First-principles data

Formula  Space group  System  Functional  Unoccupied surface-state position below the conduction band edge [eV]  Direction-averaged surface stress (tensile positive) [N/m]
(01-12)-oriented Ba<sub>3</sub>AgUS<sub>6</sub> surface  R-3c  a half-occupied layer of BaAg termination above S  r²SCAN+rVV10  0.11  -0.1